amorphous InGaZnO4 with 6.9 OH per nm², reaction O-H* + InCp → O-In* + CpH (first ligand exchange), 1.16 nm² cell / r2SCAN+rVV10 (remark: one patch of a glass that a learned potential made) / final-state In–O bond length (new bond) 2.18 Å